First-principles data

formula & space group & case & method & remark & result \\
\hline
HgTe & F-43m & -1.5% uniaxial strain along [110], other dimensions held & B3PW91 & doubtful: the reference from which the result counts may be unsound & strain energy 0.568 meV atom⁻¹ \\
TiAuGa & F-43m & -1.2% biaxial strain in the (001) plane & MACE-MPA-0 (machine-learned potential) & - & strain energy 1.058 meV atom⁻¹; ⟨σ∥⟩ (tension positive) -0.716 GPa \\
Sc2AlF9 & P-3m1 & biaxial ε∥ = -2.4%, (0001) plane & r2SCAN+D3(BJ)-ATM & - & strain energy 6.336 meV atom⁻¹; ⟨σ∥⟩ (tension positive) -2.915 GPa \\
Mg3V2O8 & Cmce & biaxial ε∥ = +1%, (001) plane & PET-MAD-S 1.6+D3(BJ) (machine-learned potential) & - & strain energy 1.484 meV atom⁻¹; ⟨σ∥⟩ (tension positive) 2.159 GPa \\